{"compound": "*CH₂C(CH₂)CH₂O → *CH₂C(CH₂)CHO + *H over Ru(0001)", "method": "rev-vdW-DF2", "transition-state C–H bond length for the bond being broken [Å]": 1.49, "magnitude of the imaginary frequency at the transition state in the rigid-slab approximation [1/cm]": 770, "net atomic Bader charges summed over the adsorbate in the transition state [e]": -0.74, "ZPE difference between transition state and initial state [eV]": -0.09}